Computed values

At the PBE level, trigonal CdPb<sub>2</sub>Sr<sub>3</sub> [No. 164] shows a mass density of 6.32 g/cm^3, a decomposition energy (negative if stable) of 32 meV atom⁻¹, a cohesive energy of 2.40 eV per atom and an electronic density of states at the Fermi level N(E<sub>F</sub>) of 0.62 per eV per atom.
At the r²SCAN level, hexagonal Bi<sub>5</sub>CsPd<sub>3</sub> [No. 191] shows a mass density of 8.81 g/cm^3, a decomposition energy (negative if stable) of 20 meV atom⁻¹, a cohesive energy of 3.01 eV per atom and an electronic density of states at the Fermi level N(E<sub>F</sub>) of 0.37 per eV per atom.
According to HSE06, triclinic OsSb<sub>2</sub>Te [No. 2] has a calculated band-gap energy of 0.76 eV.
At the r2SCAN+U level, tetragonal La<sub>2</sub>Li<sub>2</sub>O<sub>10</sub>V<sub>3</sub> [No. 139] shows a formation enthalpy of -2.93 eV per atom.
According to r²SCAN, Mn2SiB2 [P63/mmc] has a net spin moment of 0.00 Bohr magnetons per atom.
At the r²SCAN level, cubic Cd<sub>2</sub>NiO<sub>4</sub> [No. 227] shows a formation enthalpy of -0.88 eV per atom.
At the PBE0 level, monoclinic CuFe<sub>2</sub>H<sub>4</sub>O<sub>10</sub>Sn<sub>2</sub> [No. 14] shows a maximum local magnetic moment of 3.97 μ_B and a magnetization of 0.00 T.
At the r2SCAN+U level, tetragonal CsF<sub>4</sub>V [No. 123] shows a formation enthalpy of -3.22 eV per atom.